amorphous Ga2O3, O atom (of a hydroxyl; neighbours Ga at 1.85 Å (which has 4 O), Ga at 1.93 Å (5 O); H at 1.021 Å; 1.02 Å from the defect) at interstitial H (charge +1; as a hydroxyl; nearest metals Ga at 2.3 Å, Ga at 2.3 Å, Ga at 2.5 Å, Ga at 2.5 Å and Ga at 3.1 Å), 1 eV broadening, energy scale calibrated to ZnO's measured peak by r2SCAN with half a core hole (remark: such values missed their lab check; a learned potential made the glass) -> O K-edge onset energy (σ = 0.25 Mb) 533.74 eV, intensity-weighted mean energy of the O K-edge absorption (528–548 eV) 540.90 eV, oxygen K-edge absorption peak energy (1st of 3 peaks) 535.0 eV, O K-edge NEXAFS peak energy (2nd peak out of 3) 538.8 eV, energy of the 3rd of 3 absorption maxima at the oxygen K edge 541.9 eV
zinc-blende GaP (space group F-43m), Si on Ga's site next to a vacancy of Ga, charge -1, spin 1/2, about C1 symmetry, nucleus: P with 3 Ga at 2.31 to 2.33 Å, 3.63 Å from the atom with the most spin by HSE06 (remark: rough, as it's sensitive to the k-mesh; the isotropic part lacks core polarization) -> eigenvalue of A(³¹P) closest to zero 33.3 MHz, median-magnitude eigenvalue of A(³¹P) 34.0 MHz, ³¹P A-tensor principal component of greatest magnitude 52.1 MHz
clean aluminum (111) surface, ordered monolayer of the alkyne C14H26 (R-C≡CH → RCC* + ½ H2, R = dodecyl), 2-molecule cell, 4.15 molecules/nm² by r2SCAN+rVV10 on rev-vdW-DF2 geometries (remark: not checked against measurements; a thicker slab binds a little more weakly) -> ΔE_rxn per molecule (vs uncoated surface + gas, negative if favourable) -1.43 eV
rutile SnO2, technetium on the tin site (TcSn), charge +1, spin 1, about C2h symmetry, nucleus: Sn with 6 O at 2.06 to 2.10 Å, 3.73 Å from the atom with the most spin, mean of 2 alike by PBEsol on HSE06 geometries -> net spin within the atom's Voronoi cell 0.003 electrons
bare W(110) surface, O atom (in C5H7CuO2; bonded to C and Cu) of the adsorbed product of the step Cu(acac)2 → Cu(acac)* + acac*, 0.88 nm⁻² coverage by r2SCAN on r2SCAN+rVV10 geometries (remark: the product may have lower forms) -> Bader effective charge of oxygen in the ground state -1.18 e, Bader charge of O with the core hole (hole charge included) -0.76 e, gain in QTAIM electron population of the adsorbate due to the core hole (exaggerates the charge transfer) 0.89
Ga on Hf's site near the interface of amorphous HfO2 on amorphous InGaZn4O7, 2.1 Å into the amorphous HfO2 from interface 2, at a site bonded to 8 O by HISS (remark: one site in one model; a metastable level in HSE06; the same calculation in HSE06 missed its lab check) -> defect level (0/-1) above E_V of a-InGaZn4O7 1.68 eV
entrance complex for the W(CH2)(CH3)5 + CH4 abstraction channel of the gas-phase W(CH3)6 + CH3 reaction, spin-1/2 state by ωB97X-D3(BJ) -> r_C–H (bond cleaved in the reaction) 1.10 angstrom, Mayer bond order for the carbon–hydrogen bond that undergoes cleavage in the reaction 0.95, distance between the C and H atoms that become bonded in the reaction 2.85 angstrom, C-H MBO (bond formed on reaction) 0.00
amorphous In-Ga-Zn oxide (In:Ga:Zn = 3:1:1), In atom (neighbours O at 2.09, 2.09, 2.12, 2.25, 2.37 and 2.63 Å; nearest metal Zn at 3.10 Å; 4.82 Å from the defect) at an O vacancy with one H 2.2 Å away (charge 0; as H on metal; the missing O was bonded to 2 In and 1 Ga; the metals nearest to the vacant site are In at 1.7 Å, Ga at 1.9 Å, In at 2.9 Å, Zn at 3.2 Å and In at 3.4 Å) by LAK on r2SCAN geometries (remark: not checked against measurements; a learned potential made the glass; it may ionize in a larger cell; the isotropic part lacks core polarization; this form is never the stable one in HSE06) -> a_iso(¹¹⁵In) 156 MHz, ¹¹⁵In hyperfine interaction along the principal axis of weakest coupling 153 MHz, ¹¹⁵In hyperfine coupling tensor principal component (intermediate in magnitude) 154 MHz, ¹¹⁵In HFCC (largest-magnitude principal component) 161 MHz
boundary diffusion of H along the Σ5 (001) TGB in face-centered cubic Ir by RPBE (remark: the same calculation in r2SCAN missed its lab check) -> E_a along [310], with any defect formation energy included 0.40 eV, E_a along [-130], with any defect formation energy included 0.40 eV, activation energy difference relative to bulk diffusion, along the easiest direction 0.09 eV, activation energy in the easiest direction minus the bulk value, plus the segregation energy -0.54 eV
H-terminated 4H-SiC(000-1) (one H per top C atom) after adsorption of 12.2 O per nm², 0.98 nm² surface cell by RPBE//r2SCAN+rVV10 (remark: a rebuilt layer, which a real surface needn't reach; on the hexagonally stacked one of this polytype's two terraces; r2SCAN+rVV10 missed its lab check on level shifts) -> change in the vacuum level from the unmodified surface, with potentials aligned deep in the slab 0.23 eV
bare Mo(110), C atom (bonded to 3 H and C; one of 6 alike) of intact adsorbed Mo(NtBu)2(NMe2)2, coverage 0.65 per nm² by RPBE ΔSCF on r2SCAN+rVV10 geometries (remark: its lab check passed, but had no case like this; at best metastable, as a reacted form is lower) -> C 1s BE (vs. E_F, one-point calibration to experiment) 284.69 eV
diamond cubic Si (space group Fd-3m), In on Si's site next to Pt on Si's site, charge 0, spin 1/2, about Cs symmetry, nucleus: Si with 4 Si at 2.36 Å, 7.85 Å from the atom with the most spin, mean of 2 alike by r2SCAN on HSE06 geometries (remark: the isotropic part lacks core polarization) -> Si-29 contact hyperfine constant -13.1 MHz, anisotropic ²⁹Si hyperfine constant b (A∥ = a + 2b) -2.32 MHz